Compound & Symmetry & Method & Lowest Γ-point phonon frequency excluding acoustic modes (imaginary reported as negative) [cm^-1] \\
\hline
YPt5Al2 & I4/mmm & DFT (PBEsol) & 75.60 \\